DFT results

* amorphous In-Ga-Zn oxide (In:Ga:Zn = 10:1:1), In atom (bonded to 6 O; to 5 O without the defect; 2.71 Å from the defect) at interstitial H (charge -1; as a hydroxyl; nearest metals In at 2.5 Å, In at 2.6 Å, In at 2.7 Å, In at 2.7 Å and In at 3.0 Å): r2SCAN (remark: such values missed their lab check, which had only other elements; a learned potential made the glass; it may ionize in a larger cell; metals trap two of the electrons, and in HSE06 such forms are almost never as stable as charge +1; includes a lasting rearrangement of the glass) ¹¹⁵In quadrupolar coupling constant C_Q 171 MHz, quadrupolar asymmetry parameter η_Q 0.65
* wurtzite GaN co-doped with Mg (16.7% of cation sites) and Ta (8.33% of cation sites), stress-free, one quasi-random Ga36Mg8Ta4N48 cell, uniform polarization reversal through the layered hexagonal structure: LDA (remark: the same calculation in r2SCAN+rVV10 missed its lab check; real films switch at far lower fields) intrinsic coercive field from the maximum slope of the switching path, forward 31.3 MV/cm, E_c (intrinsic, max. path slope, backward) 29.6 MV/cm
* amorphous InGaZnO₄ surface model (OH coverage = 6.9 nm⁻²), band of the C-C stretch of CH3 bonded to C (mixed with the rock of CH3 bonded to C; skeletal bend at C bonded to three C and N; the highest in wavenumber of 3 such; 2 modes per cell) at the reacting site before the step O-H* + O-SiH2(NHtBu)* → (O)2SiH2* + tBuNH2 (earlier: SiH2(NHtBu)2 binds at O-H and loses NHtBu as tBuNH2), 1.2 nm² cell: r2SCAN+rVV10 (remark: one small patch, and a learned potential made the glass) average interatomic distance in the bonds that stretch 1.529 Å, longitudinal interatomic force constant (Cartesian IFC) of the bond 16.7 eV/Å², fraction of the band's vibrational character from the assigned motion 36 %
* hafnium oxide in Pca2₁, point defect Y_{Hf}, charge +1, spin 1, about C1 symmetry, nucleus: Y with 7 O at 2.14 to 2.41 Å, part of the defect, 4.63 Å from the atom with the most spin: r2SCAN on HSE06 geometries (remark: a lower, rearranged state exists; the defect's images may have set the spin's place; the electron may be partly the host's own) spin density integrated over the atom's Voronoi cell 0.002 electrons